Computed values

NbMo₅PtAg (Pmm2), silver-site indium, on 1 of 4 sublattice sites by vdW-DF → average DOS within approximately ±0.4 eV of the Fermi level 0.993 states/eV per atom